Computed values

[r2SCAN on r2SCAN+rVV10 geometries] tantalum-doped 2H-MoS2 (P63/mmc) at a doping level of 3.7×10²⁰ atoms/cm³ (2% Mo-site substitution), ordered uncharged dopants in a bulk layered crystal, r2SCAN+rVV10-optimized lattice of the undoped material, spin-orbit effects ignored (remark: the same calculation in HSE06 missed its lab check): hole optical mass = 0.804 m_0, Drude plasma frequency = 0.795 eV
[r2SCAN on r2SCAN+rVV10 geometries] 2H-WSe2 (P63/mmc) with Nb on 3.12% of the W sites (5.0×10²⁰ cm⁻³), bulk layered crystal, periodic array of neutral dopants, at the undoped r2SCAN+rVV10 lattice, no spin-orbit coupling (remark: the same calculation in HSE06 missed its lab check; the sampled k-points may miss some valleys): hole optical mass = 0.914 m_0, Drude plasma frequency = 0.872 eV
[TASK on r2SCAN geometries] indium-doped 4H-SiC (P6_3mc) containing 1.0×10²¹ cm⁻³ of substitutional In_Si (2.08% of that sublattice), periodically repeated neutral dopants, h site coordinated by 4 C, r2SCAN lattice constants of the pristine host, site symmetry 3m, no SOC (remark: the same calculation in HSE06 missed its lab check; another form is close in energy, and other methods may prefer it; the mass is rough, as the band is strongly mixed): hole optical mass = 1.38 m_0, Drude plasma frequency = 1.00 eV
[r2SCAN meta-GGA] hexagonal SiC (4H, P6₃mc) containing 7.6×10²⁰ Al atoms/cm³ in place of 1.56% of the Si atoms, periodically repeated neutral dopants, h site coordinated by 4 C, r2SCAN lattice constants of the pristine host, site symmetry 3m, no SOC (remark: the same calculation in HSE06 missed its lab check; another form is close in energy, and other methods may prefer it): hole optical mass = 1.17 m_0, Drude plasma frequency = 0.942 eV
[r2SCAN on r2SCAN+rVV10 geometries] 2H-WS2 (P63/mmc) with P on 2.08% of the S sites (7.7×10²⁰ cm⁻³), bulk layered crystal, periodic array of neutral dopants, at the undoped r2SCAN+rVV10 lattice, no spin-orbit coupling (remark: the same calculation in HSE06 missed its lab check): hole optical mass = 0.828 m_0, Drude plasma frequency = 1.13 eV
[TASK on r2SCAN+rVV10 geometries] niobium-doped 2H-WSe2 (P63/mmc) at a doping level of 6.7×10²⁰ atoms/cm³ (4.17% W-site substitution), ordered uncharged dopants in a bulk layered crystal, r2SCAN+rVV10-optimized lattice of the undoped material, spin-orbit effects ignored (remark: the same calculation in HSE06 missed its lab check; the sampled k-points may miss some valleys): hole optical mass = 0.851 m_0, Drude plasma frequency = 1.04 eV
[LAK on r2SCAN geometries] Si3Ge:B (P-4m2, [B] = 3.8×10²⁰ cm⁻³, 3.12% of Ge sites), ordered-alloy model without spin-orbit coupling, periodic arrangement of neutral dopant atoms, undoped bulk r2SCAN cell dimensions (remark: the same calculation in HSE06 missed its lab check): hole optical mass = 0.342 m_0, Drude plasma frequency = 1.23 eV
[r2SCAN meta-GGA] 3C polytype of SiC (F-43m) in which gallium substitutes for 1.56% of the silicon atoms (7.6×10²⁰ dopants per cm³), neutral dopants in a periodic supercell, undoped r2SCAN lattice parameters, without SOC (remark: the same calculation in HSE06 missed its lab check): hole optical mass = 0.781 m_0, Drude plasma frequency = 1.16 eV
[LAK on r2SCAN geometries] Ge-site-doped SiGe (F-43m) with 3.7×10²⁰ B atoms per cm³ (1.56% of that sublattice), ordered-alloy model without spin-orbit coupling, periodic arrangement of neutral dopant atoms, undoped bulk r2SCAN cell dimensions (remark: the same calculation in HSE06 missed its lab check): hole optical mass = 0.316 m_0, Drude plasma frequency = 1.26 eV
[TASK on r2SCAN geometries] SiGe (F-43m) with Al on 3.12% of the Ge sites (7.3×10²⁰ cm⁻³), ordered alloy, periodic array of neutral dopants, at the undoped r2SCAN lattice, no spin-orbit coupling (remark: the same calculation in HSE06 missed its lab check): hole optical mass = 0.298 m_0, Drude plasma frequency = 1.84 eV
[HSE06 on r2SCAN geometries] gallium-doped 4H-SiC (P6_3mc) containing 1.0×10²¹ cm⁻³ of substitutional Ga_Si (2.08% of that sublattice), periodically repeated neutral dopants, h site coordinated by 4 C, r2SCAN lattice constants of the pristine host, site symmetry 3m, no SOC (remark: this method missed its lab check; another form is close in energy, and other methods may prefer it): hole optical mass = 1.08 m_0, Drude plasma frequency = 1.13 eV
[HSE06 on r2SCAN geometries] 3C-SiC (F-43m) with Ga on 3.12% of the Si sites (1.5×10²¹ cm⁻³), periodic array of neutral dopants, at the undoped r2SCAN lattice, no spin-orbit coupling (remark: this method missed its lab check): hole optical mass = 0.707 m_0, Drude plasma frequency = 1.72 eV